DFT results

the reaction Al(CH3)2* + ZrCl4* → Al(CH3)2Cl* + ZrCl3* on Al-terminated D023-ZrAl3(110) | rev-vdW-DF2 | r(Zr···Cl) of the scissile bond in the transition structure: 3.25 Å | d(Al–Cl) at the transition state for the incipient bond: 2.73 Å | magnitude of the imaginary vibrational wavenumber at the saddle point, slab kept rigid: 94 cm^-1 | q$_{ads}$(TS), net Bader charge: -2.01 e | ZPE correction to the forward barrier: -0.01 eV